With HSE06 on r2SCAN geometries, we obtain for an O atom (bonded to 3 In and 1 Zn; 3.33 Å from the defect) at interstitial H (charge -1; as a hydroxyl; nearest metals Zn at 2.5 Å, Ga at 2.7 Å, Zn at 2.7 Å, In at 2.8 Å and Zn at 2.8 Å) in InGaZnO4 in the amorphous phase (remark: such values missed their lab check; a learned potential made the glass; metals trap two of the electrons, and in HSE06 such forms are almost never as stable as charge +1; includes a lasting rearrangement of the glass) an electric quadrupole coupling constant C_Q of the O-17 nucleus of 2.72 MHz.
Calculations on an O atom (bonded to 3 In at 2.06 to 2.20 Å) in amorphous In-Ga-Zn oxide (In:Ga:Zn = 2:1:1) (defect-free, quenched sample 5) with HSE06 on r2SCAN geometries (remark: such values missed their lab check; a learned potential made the glass) yield an electric quadrupole coupling constant C_Q of the O-17 nucleus of 3.78 MHz.
With r2SCAN meta-GGA, we obtain for an O atom (bonded to 2 Ga and 2 Zn; 3.90 Å from the defect) at interstitial H (charge -1; as a hydroxyl; nearest metals Ga at 2.2 Å, Ga at 2.4 Å, Zn at 2.4 Å, Zn at 2.6 Å and Zn at 2.7 Å) in amorphous Ga-Zn oxide (Ga:Zn = 1:1) (remark: such values missed their lab check; a learned potential made the glass; metals trap two of the electrons, and in HSE06 such forms are almost never as stable as charge +1; includes a lasting rearrangement of the glass; the sign means little, as η is near 1) an electric quadrupole coupling constant C_Q of the O-17 nucleus of 2.66 MHz and a quadrupolar asymmetry of 0.94.
Calculations on an O atom (bonded to 1 In and 3 Zn; 3.12 Å from the defect) at interstitial H (charge -1; as a hydroxyl; nearest metals Zn at 2.5 Å, Zn at 2.5 Å, Zn at 2.6 Å, In at 2.6 Å and In at 2.6 Å) in amorphous In-Zn oxide (In:Zn = 1:1) with LAK on r2SCAN geometries (remark: such values missed their lab check; a learned potential made the glass; metals trap two of the electrons, and in HSE06 such forms are almost never as stable as charge +1) yield an electric quadrupole coupling constant C_Q of the O-17 nucleus of 1.67 MHz.
Calculations on an O atom (bonded to 2 In and 1 Ga; 3.20 Å from the defect) (the lower in coupling of 2 such) at an O vacancy (charge 0; the missing O was bonded to 2 In and 1 Ga; nearest metals In at 1.6 Å, In at 1.8 Å, Ga at 2.2 Å, Ga at 3.6 Å and Ga at 3.7 Å) in amorphous In-Ga mixed oxide with a molar In-to-Ga ratio of 1:1 with LAK on r2SCAN geometries (remark: such values missed their lab check; a learned potential made the glass) yield an electric quadrupole coupling constant C_Q of the O-17 nucleus of 4.51 MHz.
Calculations on an O atom (neighbours In at 2.11 Å (which has 5 O), In at 2.14 Å (6 O), In at 2.18 Å (6 O), In at 2.31 Å (4 O); 2.59 Å from the defect) at an O vacancy (charge 0; the missing O was bonded to 4 In; nearest metals In at 1.9 Å, In at 2.0 Å, In at 2.6 Å, In at 2.6 Å and In at 3.6 Å) in amorphous 3:1:1 indium-gallium-zinc oxide with LAK on r2SCAN geometries (remark: such values missed their lab check; a learned potential made the glass) yield an electric quadrupole coupling constant C_Q of the O-17 nucleus of -2.09 MHz and a quadrupolar asymmetry of 0.62.
Calculations on an O atom (bonded to 3 In and 1 Zn at 2.02 to 2.26 Å) in amorphous In-Zn mixed oxide with a molar In-to-Zn ratio of 2:1 (quenched sample no. 2, free of defects) with LAK on r2SCAN geometries (remark: such values missed their lab check; a learned potential made the glass) yield an electric quadrupole coupling constant C_Q of the O-17 nucleus of 2.61 MHz.
Calculations on an O atom (bonded to 1 In, 1 Ga and 2 Zn; 2.88 Å from the defect) at an O vacancy (charge 0; the missing O was bonded to 2 In, 1 Ga and 1 Zn; nearest metals Zn at 1.8 Å, In at 1.8 Å, Ga at 2.3 Å, In at 2.6 Å and Zn at 3.3 Å) in amorphous In-Ga-Zn oxide (In:Ga:Zn = 1:3:6) with LAK on r2SCAN geometries (remark: such values missed their lab check; a learned potential made the glass; it may ionize in a larger cell) yield an electric quadrupole coupling constant C_Q of the O-17 nucleus of -2.58 MHz.